According to LAK, ordered PbSbO2Br0.5Cl0.5 [Amm2] (+0.8% uniaxial strain along [001]) has a theoretical E_g^dir of 2.531 eV.